First-principles data

With PBE-D3(BJ), we obtain for zeolitic BPO4 (framework code ATS, P = 8 bar, T = 420 K) an energy above the quartz form of 2.84 kJ/mol per T.

With PBE-D3(BJ), we obtain for AlAsO4 with ATO topology at 330 K and 8 bar an energy above the quartz form of 10.9 kJ/mol per T.

Calculations on SiO2-LAU at T = 245 K and p = 1 bar with PBE-D3(BJ) yield an energy above the quartz form of 11.5 kJ/mol per T.

Calculations on AFI-type AlPO4 at 370 K and 5 bar with PBE-D3(BJ) yield an energy above the quartz form of 9.24 kJ/mol per T.

With PBE-D3(BJ), we obtain for zeolitic SiGeO4 (IZA code STF) under 4 bar at 320 K an energy above the quartz form of 17.8 kJ/mol per T.

With PBE-D3(BJ), we obtain for ATS-type GeO2 at 305 K and 8 bar an energy above the quartz form of 13.8 kJ/mol per T.